Formula; Symmetry; System; Method; Remark; Result
Nb; Im-3m; Au on Nb's site at the 1/2⟨111⟩ edge dislocation, Burgers vector 1/2⟨111⟩, line along ⟨112⟩, glide plane (110), one defect per 8.0 Å of line; PBEsol; -; "Au nearest-neighbour distance at the dislocation core 2.64 Å; Löwdin charge on Au at the dislocation core 0.66 e; core-centre distance of the minimum-energy site 0.8 Å; Voronoi excess volume of its most favourable core site before segregation -3.1 %"
Au interstitial in a-SiO₂; -; charge +2 e, most stable site in each amorphous cell, cell-averaged; r2SCAN; "this method missed its lab check; a learned potential made the glass"; separation of the gold atom from its closest neighbor 2.05 Å
Pt; Fm-3m; Au on Pt's site at the 1/2⟨110⟩ 60° dislocation, Burgers vector 1/2⟨110⟩, line along ⟨110⟩, glide plane (111), one defect per 8.3 Å of line; PBEsol; -; "Au nearest-neighbour distance at the dislocation core 2.71 Å; Löwdin charge on Au at the dislocation core 0.40 e; core-centre distance of the minimum-energy site 2.2 Å; Voronoi excess volume of its most favourable core site before segregation 7.7 %"
Si; Fd-3m, #227; Au substituting for Si at the 90° Shockley partial, Burgers vector 1/6⟨112⟩, line along ⟨110⟩, glide plane (111), core structure: glide set, with the single-period reconstruction, one defect per 15.4 Å of line; r2SCAN; -; "distance between gold and its closest atom in the bulk, charge 0 2.42 Å; q_Löwdin(Au), bulk, defect charge 0 0.69 e; Hirshfeld-projected atomic moment of gold in the bulk for defect charge 0 0.56 μB; defect-induced volume change upon relaxation in the bulk, charge 0 3.2 Å³"